First-principles data

| Crystal | Symmetry | System | Theory | Remark | Result |
|---|---|---|---|---|---|
| AuScSTe | No. 25 | - | PET-OMAD-S (machine-learned potential) | - | min. optical phonon freq. at Γ (imag. as negative) 55.50 1/cm |
| B2AsPO8 | I-4 | - | MACE-MPA-0 (machine-learned potential) | - | min. optical phonon freq. at Γ (imag. as negative) 78.54 1/cm |
| TiSiN$_2$O | No. 9 | +1.2% biaxial strain in the (001) plane | MACE-MPA-0+D3(BJ) (machine-learned potential) | doubtful: it relaxed to a cell whose proportions differ from the given one's by over 8% | min. optical phonon freq. at Γ (imag. as negative) 122.1 1/cm |
| GeIn2S2Te2 | I-4m2 | - | PET-MAD-S 1.6 (machine-learned potential) | - | min. optical phonon freq. at Γ (imag. as negative) -175.5 1/cm |
| ordered In$_{0.5}$Ga$_{0.5}$N | No. 156 | - | PBEsol | - | min. optical phonon freq. at Γ (imag. as negative) 105.0 1/cm |
| GeSb$_2$S$_4$ | - | 2D sheet | SevenNet-0 (machine-learned potential) | - | min. optical phonon freq. at Γ (imag. as negative) 24.89 1/cm |
| chalcopyrite BeGeP$_2$ | - | +1.5% uniaxial strain along [001] | PET-OMat-S (machine-learned potential) | - | min. optical phonon freq. at Γ (imag. as negative) 137.5 1/cm |
| AlB2-type NbB2 | P6/mmm | - | optB88-vdW | - | min. optical phonon freq. at Γ (imag. as negative) 400.2 1/cm |
| ordered Si$_{0.5}$Ge$_{0.5}$ | No. 38 | -1.2% biaxial strain in the (100) plane | PET-MAD-S 1.6 (machine-learned potential) | - | min. optical phonon freq. at Γ (imag. as negative) 75.39 1/cm |
| ordered Sn$_{0.5}$Ge$_{0.5}$Te | No. 160 | - | rev-vdW-DF2 | - | min. optical phonon freq. at Γ (imag. as negative) 59.60 1/cm |
| Pt$_2$YKSb$_2$ | No. 25 | - | PET-MAD-S 1.6 (machine-learned potential) | - | min. optical phonon freq. at Γ (imag. as negative) 33.85 1/cm |
| GaRe$_4$Y$_2$GeC$_2$ | No. 38 | - | PET-OMat-S (machine-learned potential) | - | min. optical phonon freq. at Γ (imag. as negative) 82.17 1/cm |
| ordered ZnS$_{0.5}$Se$_{0.5}$ | No. 156 | +0.5% biaxial strain in the (0001) plane | PBE | - | min. optical phonon freq. at Γ (imag. as negative) 60.90 1/cm; relative permittivity ε$_r$ (electronic contribution, averaged over directions) 6.514; isotropically averaged refractive index n(λ → ∞) 2.552 |
| monoclinic AlCl₃ | #12 | +2% (001) biaxial strain, out-of-plane dimension fixed | PBE+D3(BJ) | - | min. optical phonon freq. at Γ (imag. as negative) 108.6 1/cm; relative permittivity ε$_r$ (electronic contribution, averaged over directions) 3.050 |
| NiIr$_2$CoSi$_4$ | No. 6 | - | MACE-MPA-0 (machine-learned potential) | - | min. optical phonon freq. at Γ (imag. as negative) 95.25 1/cm |
| Pb6C5Ge | Pmm2 | - | PET-OMAD-S (machine-learned potential) | - | min. optical phonon freq. at Γ (imag. as negative) 40.69 1/cm |
| Al$_6$P$_3$AsSb$_2$ | No. 6 | - | SevenNet-0 (machine-learned potential) | - | min. optical phonon freq. at Γ (imag. as negative) 50.48 1/cm |
| Mg$_3$Si$_2$GeSb$_6$ | No. 157 | - | MACE-MPA-0 (machine-learned potential) | - | min. optical phonon freq. at Γ (imag. as negative) 14.26 1/cm |
| TaS$_2$ | - | 2D sheet, -2% biaxial strain in its plane | PBE | - | min. optical phonon freq. at Γ (imag. as negative) 227.0 1/cm |
| rock salt BaSe | No. 225 | +1.6% biaxial strain in the (001) plane | PBE | - | min. optical phonon freq. at Γ (imag. as negative) 87.05 1/cm |
| CeOS | No. 216 | - | MACE-MPA-0 (machine-learned potential) | - | min. optical phonon freq. at Γ (imag. as negative) -86.97 1/cm |
| ordered Hf$_{0.5}$Ti$_{0.5}$S$_2$ | No. 164 | - | PBE+D3(BJ) | - | min. optical phonon freq. at Γ (imag. as negative) 32.74 1/cm |
| PtSe$_2$ | - | 2D sheet, +3% biaxial strain in its plane | GFN1-xTB (tight binding) | - | min. optical phonon freq. at Γ (imag. as negative) 145.4 1/cm |
| WZ InAs | - | +1.5% shear strain between [1-100] and [11-20] | PBEsol | - | min. optical phonon freq. at Γ (imag. as negative) 38.62 1/cm |